Formula & Symmetry & Functional & Density of electronic states at ε$_{F}$ [per eV per atom] \\
\hline
C2 In1 Nb4 S1 & P$\bar{6}$m2 & r²SCAN & 0.35 \\
Ba2 In3 Sn4 & Cmce & r²SCAN & 0.42 \\
Sr3PtBi3 & C2/m & r2SCAN+rVV10 & 0.41 \\
Np1 Pt1 Rb1 S3 & Cmcm & r2SCAN+rVV10 & 0.28 \\
Ba2IrAuC & P4/mmm & r²SCAN & 0.48 \\
In1 Pd7 Sn2 & I4/mmm & r²SCAN & 0.35 \\
C2 Se1 Te3 Y6 & C2/m & r²SCAN & 0.40 \\
Cu1 Sb2 Ti5 & I4/mcm & r²SCAN & 0.81 \\